DFT results

## In3Sb2 [P-3m1, No. 164], (10-10)-oriented surface, d_slab = 17.0 Å
PBEsol results
surface energy: 0.49 J m⁻²

## SrFeB [P4/nmm], (100) surface, 3.7 Å film
HSE06 results
remark: doubtful: it includes the strain energy of another functional's geometry
surface energy: 1.22 J m⁻²

## BiCuS2 [Fdd2, No. 43], (100)-oriented surface, d_slab = 7.6 Å
r²SCAN results
surface energy: 0.18 J m⁻²

## CuZr2Ge4 [Cmcm, No. 63], (001)-oriented surface, d_slab = 5.6 Å
PBEsol results
surface energy: 1.75 J m⁻²

## AlInSr3Si2 [Imm2, No. 44], (010)-oriented surface, d_slab = 4.8 Å
HSE12s results
remark: doubtful: it includes the strain energy of another functional's geometry
surface energy: 0.72 J m⁻²

## Rh2YB2C [I4/mmm, No. 139], (100)-oriented surface, d_slab = 3.7 Å
r2SCAN+SOC results
surface energy: 1.99 J m⁻²

## AgAu3 [P6_3/mmc, No. 194], (0001)-oriented surface, d_slab = 4.8 Å
HSE06 results
remark: doubtful: it includes the strain energy of another functional's geometry
surface energy: 0.70 J m⁻²

## Al2CuNi2Ti [Amm2, No. 38], (010)-oriented surface, d_slab = 8.5 Å
HSE06 results
remark: doubtful: it includes the strain energy of another functional's geometry
surface energy: 1.51 J m⁻²